First-principles data

| Compound | Case | Theory | Remark | Result |
|---|---|---|---|---|
| gaseous MoF4(NH2) | name: amidotetrafluoromolybdenum | CCSD(T)//ωB97X-D3(BJ) | not checked against measurements | adiabatic ionization energy 9.45 eV; vertical EA 1.91 eV; EA_adiab 2.56 eV; E(neutral) − E(anion) at the anion's equilibrium geometry 3.10 eV |
| gaseous AlCl2(NSi2H6) | name: dichloro(disilylamido)aluminium | ωB97M-V//ωB97X-D3(BJ) | not checked against measurements | adiabatic ionization energy 9.46 eV; EA_adiab 1.07 eV; E(neutral) − E(anion) at the anion's equilibrium geometry 2.38 eV |